Zr7As4 (P-1)
functional: HSE
density of states within about 0.4 eV of the Fermi level: 0.495 states/eV per atom

hP16-WB3 (P63/mmc, no. 194), neutral vacant W site (site 1 of 2), simulation box of 48 atoms
functional: r²SCAN
density of states within about 0.4 eV of the Fermi level: 0.249 states/eV per atom